Within hybrid DFT (HSE06), the complex formed by a substitutional Ba impurity at the Hf site and a substitutional Si impurity at the Hf site in m-HfO₂ is found to have a pairing energy for Ba_Hf′′ + Si_Hf× → (Ba_Hf-Si_Hf)′′ (positive means attraction) of 1.39 eV.